When an Al atom (in C3H7AlO; bonded to O, and to 3 O of the surface) of the adsorbed product of the step O-H* + O-AlMe(OiPr)* → (O)2Al(OiPr)* + CH4 (earlier: AlMe2(OiPr) monomer binds at O-H and loses Me as CH4) on hydroxyl-terminated α-Al<sub>2</sub>O<sub>3</sub>(0001) at a bridging OH coverage of 15.3 nm⁻² (at a coverage of 0.73/nm²) is calculated with PBEsol ΔSCF on r2SCAN+rVV10 geometries (remark: not checked against measurements; the product may have lower forms), the Al 2p3/2 XPS chemical shift with respect to Al bound to O and 2 C in gas-phase dimethylaluminium isopropoxide is -1.89 eV.